Q: What does DFT (PBEsol) give for Lu2CoAl8 (P4/mmm) (+0.75% shear strain between [100] and [001])?
A: The mean NN distance is 2.700 Å, the shortest Co–neighbor distance in the first coordination shell is 2.431 Å and the maximum distance from Co to its first-shell neighbors is 2.443 Å.

Task: estimate the PBE+D3(BJ) result for AuSbS$_2$ (P4mm, #99) (+2.4% [110] uniaxial strain, lateral dimensions fixed).
Answer: mean NN distance 2.536 Å, shortest Sb–neighbor distance in the first coordination shell 2.706 Å and maximum distance from Sb to its first-shell neighbors 2.706 Å

Task: estimate the DFT (PBEsol) result for luzonite-type In3GaAs4 (P-43m) (+3% biaxial strain in the (001) plane, other dimensions held).
Answer: mean NN distance 2.593 Å, shortest Ga–neighbor distance in the first coordination shell 2.541 Å and maximum distance from Ga to its first-shell neighbors 2.541 Å

Task: estimate the DFT (PBE) result for a 2D form of CrPSe$_4$.
Answer: mean NN distance 2.287 Å, z$_{max}$ − z$_{min}$ of the atomic positions 3.919 Å, a 7.670 Å, lattice constant b 11.60 Å and mean first-shell distance ⟨R⟩ for the Se site 2.247 Å

Q: What does DFT (PBE) give for In2Au3Sn2 (C2/m) (on the lattice of In2Cu3Sn2)?
A: The mean NN distance is 2.774 Å and the average distance from the Au site to its 6 nearest neighbors is 2.808 Å.

Task: estimate the DFT (PBEsol) result for Mn$_2$O$_3$ (Ia$\bar{3}$, #206) (+1.5% [001] uniaxial strain, lateral dimensions fixed).
Answer: mean NN distance 1.925 Å, shortest Mn–neighbor distance in the first coordination shell 1.917 Å and maximum distance from Mn to its first-shell neighbors 2.246 Å

Q: What does DFT (PBEsol) give for InBi (Immm, #71) (+1% [100] uniaxial strain, lateral dimensions fixed)?
A: The mean NN distance is 3.105 Å, the shortest In–neighbor distance in the first coordination shell is 3.105 Å and the maximum distance from In to its first-shell neighbors is 3.302 Å.

Task: estimate the DFT (PBEsol) result for Mo2Cu (P-3m1) (on the lattice of Co2Cu).
Answer: mean NN distance 2.403 Å and average distance from the Mo site to its 12 nearest neighbors 2.501 Å

Q: What does DFT (r2SCAN) give for a 2D form of TiF$_3$ (in-plane ε$_{xx}$ = ε$_{yy}$ = -1%)?
A: The mean NN distance is 1.983 Å, the z$_{max}$ − z$_{min}$ of the atomic positions is 2.040 Å, the shortest F–neighbor distance in the first coordination shell is 1.983 Å and the maximum distance from F to its first-shell neighbors is 1.983 Å.

Task: estimate the DFT (PBE) result for scheelite-type SrMoO$_4$ (+4.5% shear deformation between [001] and [110]).
Answer: mean NN distance 1.914 Å, shortest O–neighbor distance in the first coordination shell 1.782 Å and maximum distance from O to its first-shell neighbors 1.787 Å

Task: estimate the DFT (r2SCAN) result for PbTi2SnO6 (P4mm) (+1.5% biaxial strain in the (110) plane, other dimensions held).
Answer: mean NN distance 1.972 Å, shortest Ti–neighbor distance in the first coordination shell 1.726 Å and maximum distance from Ti to its first-shell neighbors 1.726 Å

Task: estimate the DFT (PBEsol) result for BaGaGeH (P3m1, #156) (same cell size and shape as SrGaGeH) (remark: doubtful).
Answer: mean NN distance 2.121 Å

Q: What does DFT (PBE) give for HfSnO$_4$ (P$\bar{4}$m2, #115) (same cell size and shape as HfTiO$_4$)?
A: The mean NN distance is 2.030 Å and the average distance from the Sn site to its 4 nearest neighbors is 2.031 Å.

Task: estimate the DFT (PBEsol) result for a 2D form of ScSbS$_3$.
Answer: mean NN distance 2.584 Å, z$_{max}$ − z$_{min}$ of the atomic positions 6.126 Å, a 3.780 Å and average distance from the Sc site to its 6 nearest neighbors 2.601 Å

Q: What does r2SCAN+D3(BJ) give for SiPCl (P1, #1) (+1.6% [001] uniaxial strain, lateral dimensions fixed)?
A: The mean NN distance is 2.078 Å, the shortest Si–neighbor distance in the first coordination shell is 2.051 Å and the maximum distance from Si to its first-shell neighbors is 2.149 Å.

Q: What does DFT (PBE) give for a sheet of ZnLu2S4?
A: The mean NN distance is 2.466 Å, the z$_{max}$ − z$_{min}$ of the atomic positions is 9.921 Å, the a is 3.988 Å and the mean first-shell distance ⟨R⟩ for the Lu site is 2.642 Å.

Task: estimate the DFT (r2SCAN) result for ordered Ba$_{0.5}$Sr$_{0.5}$ZrO$_3$ (P4/mmm, #123) (remark: doubtful).
Answer: mean NN distance 2.253 Å, unit-cell parameter c 8.356 Å and average distance from the Zr site to its 6 nearest neighbors 2.089 Å

Task: estimate the DFT (PBEsol) result for ordered Sc$_{0.5}$Al$_{0.5}$BN$_2$ (R3m, #160) (same cell size and shape as GaAlB$_2$N$_4$).
Answer: mean NN distance 1.645 Å and average distance from the Sc site to its 4 nearest neighbors 1.947 Å

Task: estimate the DFT (PBE) result for ZrAl$_2$Sn (Pmm2, #25) (-2% strain applied along the [100] axis) (remark: doubtful: the differences between the cells may be largely numerical noise or rounding).
Answer: mean NN distance 2.970 Å and shortest Al–neighbor distance in the first coordination shell 2.953 Å

Q: What does DFT (PBEsol) give for a 2D form of ordered W$_{0.5}$Mo$_{0.5}$Se$_2$ (in-plane ε$_{xx}$ = ε$_{yy}$ = +1.2%)?
A: The mean NN distance is 2.526 Å, the z$_{max}$ − z$_{min}$ of the atomic positions is 3.309 Å, the shortest Mo–neighbor distance in the first coordination shell is 2.525 Å and the maximum distance from Mo to its first-shell neighbors is 2.530 Å.

Q: What does r2SCAN+D3(BJ) give for ordered SnS$_{0.75}$SeTe$_{0.25}$ (P3m1, #156) (+3% [0001] uniaxial strain, lateral dimensions fixed)?
A: The mean NN distance is 2.675 Å, the shortest S–neighbor distance in the first coordination shell is 2.612 Å and the maximum distance from S to its first-shell neighbors is 2.615 Å.

Task: estimate the DFT (PBE) result for a 2D form of VSnSe$_4$ (in-plane ε$_{xx}$ = ε$_{yy}$ = +1.5%).
Answer: mean NN distance 2.568 Å, z$_{max}$ − z$_{min}$ of the atomic positions 3.083 Å, shortest Se–neighbor distance in the first coordination shell 2.514 Å and maximum distance from Se to its first-shell neighbors 2.774 Å

Task: estimate the DFT (r2SCAN) result for CdZn3S2Te2 (Cmm2) (+1.5% uniaxial strain along [001], other dimensions held).
Answer: mean NN distance 2.482 Å, shortest S–neighbor distance in the first coordination shell 2.395 Å and maximum distance from S to its first-shell neighbors 2.582 Å

Task: estimate the DFT (PBEsol) result for AuCu$_3$Sn$_4$ (C2/m, #12) (+3% shear deformation between [010] and [100]).
Answer: mean NN distance 2.586 Å, shortest Cu–neighbor distance in the first coordination shell 2.492 Å and maximum distance from Cu to its first-shell neighbors 2.801 Å

Task: estimate the rev-vdW-DF2 result for Mn$_2$Sb$_2$Te$_5$ (P$\bar{3}$m1, #164) (+3% shear deformation between [1$\bar{1}$00] and [0001]).
Answer: mean NN distance 2.898 Å, shortest Mn–neighbor distance in the first coordination shell 2.834 Å and maximum distance from Mn to its first-shell neighbors 2.926 Å

Q: What does DFT (r2SCAN) give for Ta$_3$Hf$_2$C$_5$ (I4/mmm, #139) (same cell size and shape as Ta$_3$Ti$_2$C$_5$)?
A: The mean NN distance is 2.183 Å and the average distance from the Hf site to its 6 nearest neighbors is 2.224 Å.

Q: What does DFT (PBEsol) give for InSe (I4/mcm) (on the lattice of InTe)?
A: The mean NN distance is 2.861 Å and the average distance from the Se site to its 2 nearest neighbors is 2.642 Å.

Task: estimate the DFT (PBE) result for CoCuAl$_2$ (R3m, #160) ((10$\bar{1}$0) in-plane biaxial strain of +3%, no out-of-plane cell relaxation).
Answer: mean NN distance 2.546 Å, shortest Al–neighbor distance in the first coordination shell 2.482 Å and maximum distance from Al to its first-shell neighbors 2.963 Å

Q: What does DFT (r2SCAN) give for ordered CdS$_{0.25}$Se$_{0.5}$Te$_{0.25}$ (Pm, #6) ((001) in-plane biaxial strain of +2%, no out-of-plane cell relaxation)?
A: The mean NN distance is 2.658 Å, the shortest Se–neighbor distance in the first coordination shell is 2.655 Å and the maximum distance from Se to its first-shell neighbors is 2.728 Å.

Task: estimate the DFT (PBE) result for ordered Ta$_{0.5}$Nb$_{0.5}$MnRu$_2$ (R$\bar{3}$m, #166) ((0001) in-plane biaxial strain of -3%, no out-of-plane cell relaxation).
Answer: mean NN distance 2.610 Å, shortest Ru–neighbor distance in the first coordination shell 2.608 Å and maximum distance from Ru to its first-shell neighbors 2.688 Å

Task: estimate the DFT (PBEsol) result for A-type Y2O3 (P-3m1) (+4.5% shear strain between [11-20] and [0001]).
Answer: mean NN distance 2.243 Å, shortest O–neighbor distance in the first coordination shell 2.184 Å and maximum distance from O to its first-shell neighbors 2.615 Å

Q: What does DFT (r2SCAN) give for ScInGa$_2$O$_6$ (R3, #146) ((0001) in-plane biaxial strain of +1.5%, no out-of-plane cell relaxation)?
A: The mean NN distance is 1.991 Å, the shortest In–neighbor distance in the first coordination shell is 2.139 Å and the maximum distance from In to its first-shell neighbors is 2.263 Å.